First-principles data

Calculations on a Zn atom (bonded to 4 O; 2.65 Å from the defect) at interstitial H (charge +1; as a hydroxyl; nearest metals In at 2.5 Å, Zn at 2.5 Å, Zn at 2.5 Å, Zn at 2.7 Å and In at 2.8 Å) in amorphous In-Ga-Zn-O (In:Ga:Zn = 1:1:4) with r2SCAN meta-GGA (remark: not checked against measurements; a learned potential made the glass; includes a lasting rearrangement of the glass; without the cell's charged background, about 0.2 eV higher per unit of positive charge; with the core hole its sign may differ) yield a Zn 1s XPS binding energy shift (initial-state approximation) referenced to the mean of all Zn sites in the defect-free film of -0.20 eV and an initial-state zinc 1s core-electron binding energy minus that of the same atom without the defect of -0.15 eV. Calculations on a slab model of the orthorhombic Pca21 ZrO$_{2}$ (001) surface (free-standing, 6 cation layers) (polar direction [001], HF taken up on top and bottom (2 each per 27 Å² cell), faces identified by the polarization of the freshly cut slab) with r²SCAN+rVV10 (remark: not checked against measurements; the film left that phase as it relaxed, and what it became depends on the search) yield a slab energy in excess of the bulk crystal and free HF at 0 K, divided by the total area of both surfaces of -1.008 J/m² and a relative energy (references: bulk monoclinic P21/c and free HF, 0 K) of -245.2 meV per cation. Calculations on C$_\text{In}$ in ZB InAs (q = +1, n$_{def}$ = 1 × 10²⁰ cm⁻³, no scattering by free carriers) with PBEsol (partly with r²SCAN force constants) + T-matrix and Boltzmann transport (remark: the same calculation in r2SCAN missed its lab check on dopants that give free carriers; the defect's scattering is probably a little low; from a small supercell, whose images affect the defect strongly; the host's gap nearly or wholly closes in this functional) yield a phonon thermal conductivity degradation (T = 300 K) of 38 % and a thermal resistivity increment ΔW (300 K) of 29 m K/kW. With transition-state theory on optB88-vdW//r²SCAN+rVV10, we obtain for the reaction N-H* + Ru(EtCp)2 → N-Ru(EtCp)* + EtCpH (Ru(EtCp)2 = bis(ethylcyclopentadienyl)ruthenium) at a full inhibitor layer of pivalic acid (bound by tBuCOOH + NH2* → C5H9O2* + NH3; 3.4 per nm²), less one molecule per cell, on amorphous Si$_{3}$N$_{4}$ film surface with NH$_{2}$ and NH site densities of 4.3 and 4.3 nm⁻², respectively (supercell area 1.16 nm², p$_{gas}$ = 10 Pa) (remark: not checked against measurements; a higher saddle may lie on the way; its edge-sharing tetrahedra may be unusually reactive; one patch of a glass that a learned potential made; the slab has a lower form; with estimated vibrations) a log₁₀ of the net reaction rate per surface site (s⁻¹) at 150 °C, side reactions ignored of -36.6, a log₁₀ of the net reaction rate per surface site (s⁻¹) at 250 °C, side reactions ignored of -29.9 and a log₁₀ of the net reaction rate per surface site (s⁻¹) at 350 °C, side reactions ignored of -25.3. Calculations on Ir(111) with adsorbed SiH(CH$_{3}$)$_{3}$ with RPBE//rev-vdW-DF2 (remark: the same calculation in rev-vdW-DF2 missed its lab check) yield an energy of adsorption (negative = exothermic) of 0.34 eV and a formation energy (gas-phase references: CH$_{4}$, SiH$_{4}$, H$_{2}$) of 1.32 eV. Calculations on a Zn atom (bonded to 3 O and 1 H; to 4 O without the defect; 1.97 Å from the defect) at an O vacancy holding one H (charge -1; as H on metal; the missing O was bonded to 1 In, 1 Ga and 2 Zn; nearest metals Ga at 1.9 Å, In at 2.2 Å, Zn at 2.2 Å, Zn at 2.7 Å and Zn at 3.6 Å) in amorphous InGaZnO$_{4}$ generated with a cooling rate of 270 K/ps with r2SCAN meta-GGA (remark: such values missed their lab check; a learned potential made the glass; it may ionize in a larger cell; metals trap two of the electrons, and in HSE06 such forms are almost never as stable as charge +1) yield a C_Q(⁶⁷Zn) of -34.4 MHz and an EFG asymmetry parameter η of 0.56. Calculations on the band of the bend of OH bonded to two Hf (the 4th highest in wavenumber of 4 such; one mode per cell) at the reacting site after the step O-H* + Hf(OMe)4 → O-Hf(OMe)3* + MeOH on hydroxylated m-HfO$_{2}$($\bar{1}$11) with 2.3 terminal and 2.3 bridging OH groups per nm² (lateral cell size 1.3 nm²) with r²SCAN+rVV10 (remark: not checked against measurements; the product may have lower forms) yield an out-of-plane IR intensity per cell of 66 km/mol. Calculations on the (Hf$_\text{Si}$–O$_\text{i}$) defect complex in quartz (SiO$_{2}$) [P3$_{2}$21] (charge -1, spin 1/2, about C1 symmetry, nucleus: O with 1 Si at 1.79 Å, 1 Hf at 2.04 Å and 1 O at 2.05 Å, part of the defect and with the most spin) with HSE06 hybrid DFT yield an integrated p spin density inside the atomic PAW sphere of 0.496 electrons.